Simulation summary

PBEsol run on Zr3Pd4P4 (Immm), neutral P interstitial, 33-atom cell, from the pure elements (remark: doubtful: the cell, or its vacuum, may be too small for this result) finished: formation energy = 1.5 eV
MACE-MPA-0 (machine-learned potential) run on hexagonal Ga₂CuMg₆ (P-62m), neutral vacancy on the magnesium sublattice (13-fold site), 27-atom simulation cell, with respect to the elemental phases finished: formation energy = 0.9 eV